Calculated properties

At the r2SCAN+rVV10 level, initially clean Nb(110) after adsorption of 6.5 S atoms per nm² (surface area of 0.92 nm² per cell) (remark: from a provisional projection) shows a bond-averaged S-Nb ICOHP for added S atoms with Nb coordination number 3 of -3.42 eV and a mean sulfur–niobium bond order (ICOBI) for added sulfur bound to 3 Nb of 0.60.